## adsorbate-free W(110) against non-crystalline Si₃N₄ with 4.3 NH₂ and 4.3 NH per square nanometre, initial uptake of tris(tert-butoxy)(hydroxy)silane with no inhibitor, p_precursor = 10 Pa
transition-state theory on rev-vdW-DF2//r2SCAN+rVV10 (no better than guessing on published processes) results
remark: this method missed its lab check on sticking probabilities; first steps on ideal surfaces, not a film's selectivity; one patch of a glass that a learned potential made; the limits are for a further step that takes 1 s or no time; the slab has a lower form; this approach missed its lab check on selectivity; uptake on Si3N4 may be too low
lower bound on log10 of the ratio of uptake rates, W(110) to Si₃N₄, at 250 °C: 3.2
lower bound on log10 of the ratio of uptake rates, W(110) to Si₃N₄, at 350 °C: 3.8
upper bound on log10 of the uptake-rate ratio, W(110) to Si₃N₄, at 250 °C: 5.5
upper bound on log10 of the uptake-rate ratio, W(110) to Si₃N₄, at 350 °C: 7.8